DFT results

At the r²SCAN+rVV10 level, one CO2 molecule in borosilicate glass with four B to 15 Si (modelled as Si30B8O72) (at one cell's bottleneck, in a ring of 6 Si, 1 B and 7 O atoms, centred 1.88 Å from the nearest atom of the undisturbed glass, closest contact C to O 2.43 Å) (remark: not checked against measurements; the glass is a bond-switching model) shows an Ea for permeation (highest transition state on the easiest route through the glass vs. the free gas) of 0.98 eV, an activation energy for diffusion, from the most stable site to the top of the easiest path through the glass of 1.46 eV and a ΔZPE (permeation barrier) of 0.05 eV.

At the DD-PBE0 on HSE06 geometries level, the (Sc_Hf–C_O) defect complex in monoclinic HfO2 (charge +1, spin 1, on the O site with 3 Hf at a mean 2.08 Å, about C1 symmetry, nucleus: C with 1 O at 1.32 Å, 1 Sc at 2.31 Å and 2 Hf at 2.45 to 2.46 Å, part of the defect and with the most spin) (remark: the ground state is unsure) shows an isotropic HFCC for ¹³C of 47.8 MHz, a ¹³C anisotropic hyperfine parameter b (A∥ = a + 2b) of -30.7 MHz and a ∫(ρ↑ − ρ↓) dV over the atom's Voronoi cell of 1.207 electrons.

At the r²SCAN-D4/SMD//B3LYP-D4 with no outer waters and a literature proton hydration energy level, the aqueous half-reaction [As(HPO4)(OH)4]⁻ + 2 e⁻ ⇌ [AsO(PO4)(OH)]³⁻ + 2 H2O (ligand, in any protonation state: phosphate) (remark: the same calculation in ωB97M-V/SMD missed its lab check; the method's mean absolute error on like measurements is 0.26 V) shows a standard electrode potential relative to the standard hydrogen electrode (SHE) of -0.29 V.

At the HSE level, the (Si_N–Al_Si) defect complex in beta-Si3N4 (N site surrounded by 3 Si atoms averaging 1.73 Å away, m_tot(q = +3) = 1 μB, m_tot(q = +2) = 0 μB, q = +2 not in its ground-state configuration) (remark: one charge is never the lowest (negative U)) shows a mass-weighted structural difference ΔQ = (Σ mi ΔR_i²)^½ between charge states +3 and +2 of 1.95 amu^½ Å and a maximum atomic displacement between charge states +3 and +2 of 0.26 Å.

At the LAK with a full core hole on r²SCAN geometries level, an O atom (neighbours Zn at 1.85 Å (which has 3 O), Ga at 1.87 Å (4 O), Ga at 1.91 Å (4 O); 1.99 Å from the defect) at an O vacancy (charge +2; the missing O was bonded to 1 Ga and 2 Zn; nearest metals Zn at 1.8 Å, Ga at 1.9 Å, Zn at 2.2 Å, Ga at 3.1 Å and Zn at 3.4 Å) in a-Ga-Zn-O (cation ratio Ga:Zn = 1:2) (convolved with a 1 eV broadening function, energies calibrated on the observed peak of ZnO) (remark: such values missed their lab check; a learned potential made the glass; includes a lasting rearrangement of the glass) shows a leading-edge position of the O K-edge XAS at σ_abs = 0.25 Mb of 532.20 eV, an O K-edge XAS centroid (528–548 eV) of 538.80 eV, an energy position of peak 1 of 2 in the O K-edge X-ray absorption near-edge structure of 533.4 eV and an O K-edge absorption peak energy (2nd of 2 peaks) of 537.0 eV.

According to r²SCAN ΔSCF on r²SCAN+rVV10 geometries, a surface Ta atom (bonded to 5 N, and to N of the adsorbate; 0.5 Å below the adsorbate-free surface's top heavy atom; one of 3 alike) beside intact adsorbed Hf(NMe2)4 on TaN(100) (cubic, clean, distorted) (adsorbate coverage of 0.65 per nm²) (remark: its lab check passed, but had no case like this; the thin slab distorts; the surface is metastable, as it has a lower form; the slab is probably too thin, so it may be 0.4 eV off; its calibration, in a metal, may not carry over) has a Ta 4f7/2 core-level binding energy relative to EF (calibrated against one experimental peak) of 23.92 eV.

According to r²SCAN+rVV10, a C atom (in CH3Ga; bonded to 3 H and Ga) of the adsorbed product of the step O-H* + O-GaMe2* → (O)2GaMe* + CH4 (earlier: GaMe3 binds at O-H and loses Me as CH4) on hydroxylated wurtzite ZnO(0001) (5.6 bridging OH/nm²) (adsorbate coverage of 0.92 per nm²) (remark: the slab has an unscreened polarization field; the product may have lower forms) has a r(C-H) of 1.09 Å, a r(C-Ga) of 1.95 Å and a vertical offset Δz from the highest non-H atom of the pre-adsorption surface of 3.0 Å.

According to r²SCAN ΔSCF on r²SCAN+rVV10 geometries, an Al atom (in AlCl2; bonded to 2 Cl, and to 2 O of the surface) of the adsorbed product of the step O-H* + AlCl3 → O-AlCl2* + HCl on hydroxylated anatase TiO2(001) surface (4.7 terminal OH/nm²) (adsorbate coverage of 0.78 per nm²) (remark: not checked against measurements; the real surface's full reconstruction is left out; the product may have lower forms) has a XPS chemical shift of Al 2p3/2 vs. Al bonded to 3 Cl in AlCl3(g) of -2.73 eV, an initial-state component of the Al 2p3/2 binding energy shift with respect to Al coordinated by 3 Cl atoms in gaseous AlCl3 of -1.45 eV and a final-state term of ΔBE(Al 2p3/2) vs. gas-phase AlCl3 (reference Al bonded to 3 Cl) of -1.28 eV.